1. MnFe<sub>4</sub>PdNi<sub>4</sub> (P4mm, tetragonal): GGA-PBEsol formation energy 0.00 eV/atom
2. ZrPtSe<sub>2</sub>Te<sub>2</sub> (P-3m1, trigonal), neutral H<sub>i</sub> defect, 24-atom supercell: rev-vdW-DF2 density of states within about 0.4 eV of the Fermi level 0.246 states/eV per atom